Simulation summary

Task: estimate the mBEEF result for the neutral point defect O_{i} in Tl2SeI4 (space group No. 139) (vs. pure elements, 28 atoms/cell) (remark: doubtful: it includes the strain energy of another functional's geometry).
Answer: E_f -0.90 eV

Q: What does rev-vdW-DF2 give for a neutral Ca-on-Al antisite (5-fold site) in Ca2MgZn4Al3 (space group P-4m2) (30-atom cell, from the pure elements) (remark: doubtful: it includes the strain energy of another functional's geometry)?
A: The E_f is 1.35 eV.

Q: What does hybrid DFT (HSE06) give for the neutral point defect Br_{i} in Sr2H2BrI (space group No. 99) (vs. pure elements, 24 atoms/cell) (remark: doubtful: it includes the strain energy of another functional's geometry)?
A: The E_f is 0.62 eV.

Q: What does DFT (r2SCAN) give for the neutral point defect V_{Te} in Cd8S5SeTe2 (space group No. 25) (vs. pure elements, 32 atoms/cell)?
A: The E_f is 2.74 eV.

Task: estimate the DFT (PBEsol) result for the neutral point defect V_{S} (site 4 of 4) in Mg3Pb4S7 (space group No. 166) (vs. pure elements, 42 atoms/cell).
Answer: E_f 3.40 eV

Q: What does mBEEF give for a neutral Al-on-In antisite in InAl3P2Sb2 (space group Cmm2) (32-atom cell, from the pure elements) (remark: doubtful: it includes the strain energy of another functional's geometry)?
A: The E_f is -0.56 eV.

Task: estimate the DFT (r2SCAN) result for the neutral point defect Si_{S} in V2SiN2S2 (space group No. 187) (vs. pure elements, 28 atoms/cell).
Answer: E_f 3.14 eV

Q: What does r²SCAN+SOC give for the neutral point defect Sb_{i} in Zr3Pd4Sb4 (space group No. 121) (vs. pure elements, 33 atoms/cell) (remark: doubtful: it includes the strain energy of another functional's geometry)?
A: The E_f is 2.38 eV.

Q: What does DFT (PBEsol) give for the neutral point defect V_{Ca} in Ca2RuRh3Si4 (space group No. 115) (vs. pure elements, 30 atoms/cell)?
A: The E_f is 3.76 eV.

Q: What does DFT (r2SCAN) give for a neutral Mo-on-Ti antisite in TiMo7 (space group R-3m) (32-atom cell, Ti-rich)?
A: The E_f is 0.62 eV.

Q: What does DFT (r2SCAN) give for the neutral point defect V_{Sc} (site 2 of 3) in Sc3InN4 (space group No. 65) (vs. pure elements, 32 atoms/cell)?
A: The E_f is 9.83 eV.

Task: estimate the DFT-LDA result for the neutral point defect V_{W} in Co2WSi3 (space group No. 115) (vs. pure elements, 24 atoms/cell) (remark: doubtful: it includes the strain energy of another functional's geometry).
Answer: E_f 2.54 eV

Q: What does hybrid DFT (HSE06) give for the neutral point defect V_{Pd} (8-fold site) in Hf3TiPd2 (space group No. 99) (vs. pure elements, 24 atoms/cell) (remark: doubtful: it includes the strain energy of another functional's geometry)?
A: The E_f is 2.67 eV.

Task: estimate the r²SCAN+D3(BJ)-ATM result for the neutral point defect H_{i} in NaSrVF6 (space group No. 149) (vs. pure elements, 27 atoms/cell).
Answer: E_f 1.93 eV

Q: What does r²SCAN+rVV10 give for the neutral point defect V_{Ni} (site 4 of 4) in Hf2PdNi9 (space group No. 123) (vs. pure elements, 48 atoms/cell) (remark: doubtful: it includes the strain energy of another functional's geometry)?
A: The E_f is 1.39 eV.

Task: estimate the r²SCAN+rVV10 result for the neutral point defect N_{i} in Ti3In (space group No. 225) (32-atom host supercell, Ti-rich regime) (remark: doubtful: it includes the strain energy of another functional's geometry).
Answer: E_f -2.70 eV